Calculated properties

HSE06 run on near-interface Hf_Si in the HfO₂/Si(001) system, d = 0.4 Å into a-HfO₂ from the lower Si(001) interface (interface 2), site bonded to 2×O + 2×Si (remark: one site in one model) finished: M_tot (spin) for charge state +2 = 0.00 μB, shortest bond length of the Hf atom, to O, charge state +2 = 1.830 Å, Q(Hf) from IAO analysis, charge state +2 = 1.40 e
HSE06 run on carbon dangling bond (three silicon neighbors) with added chlorine near the interface between Al₂O₃ and the (0001) face of 4H-SiC, 4H-SiC(000-1) C-face/Al₂O₃, interface no. 2, 1.1 Å on the semiconductor side (remark: one site in one model; the passivant doesn't stay bonded at the defect; the defect moves or rebonds away from this site; its depth differs with its charge) finished: M_tot (spin) for charge state -1 = 1 μB, shortest bond length of the Cl atom, to Al, charge state -1 = 2.287 Å, Q(Cl) from IAO analysis, charge state -1 = -0.08 e, highest Hirshfeld atomic spin density, on C, q = -1 = 0.58 μB
HSE06 run on H_i near the Si₃N₄/GaN interfaces (polar faces of GaN), 1.0 Å into amorphous Si₃N₄ from interface 1, Ga face (0001) of GaN against Si₃N₄, bonded to 1 N at charge +1 and to 1 Si at charge -1 (remark: one site in one model; the defect moves or rebonds away from this site) finished: M_tot (spin) for charge state -1 = 0.00 μB, shortest bond length of the H atom, to Si, charge state -1 = 1.483 Å, Q(H) from IAO analysis, charge state -1 = -0.18 e
HSE06 run on interstitial oxygen near the interfaces of a HfO₂/SiO₂ bilayer dielectric on Si(110), 1.1 Å into the amorphous HfO2 from interface 3, the second interface of SiO2 with HfO2, bonded to 3 Hf + 1 O at charge 0, bonded to 2 Hf at charge -2 (remark: one site in one model; its depth differs with its charge) finished: M_tot (spin) for charge state -2 = 0.00 μB, shortest bond length of the O atom, to Hf, charge state -2 = 1.940 Å, Q(O) from IAO analysis, charge state -2 = -0.73 e
HSE06 run on O vacancy with added N near the amorphous SiO₂/amorphous InGaZnO₄ interface, d_int = 5.6 Å (in a-SiO₂, from interface #1) (remark: one site in one model; the passivant doesn't stay bonded at the defect; its depth differs with its charge) finished: M_tot (spin) for charge state +5 = 0.00 μB, shortest bond length of the N atom, to O, charge state +5 = 1.063 Å, Q(N) from IAO analysis, charge state +5 = 0.56 e
HSE06 run on an O vacancy with added 2 H near the interface of SiO2 on Si0.75Ge0.25(110) strained to Si, 0.3 Å into the amorphous SiO2 from interface 1 (remark: one site in one model) finished: M_tot (spin) for charge state 0 = 0.00 μB
RPBE-D3(0) on r²SCAN+rVV10 geometries run on single Br atom on a pristine freestanding 1H-WS₂ monolayer, permeation TS (remark: bonds of the sheet break open; new bonds form within the sheet) finished: total magnetic moment μ_tot (spin contribution) = 1 μB
HSE06 run on O vacancy with added 2 H near the interface of SiO2 on the polar faces of 4H-SiC (model 3), depth 0.8 Å from interface 1 into amorphous SiO₂, 4H-SiC Si face (0001) (remark: one site in one model) finished: M_tot (spin) for charge state -1 = 1 μB, highest Hirshfeld atomic spin density, on Si, q = -1 = 0.36 μB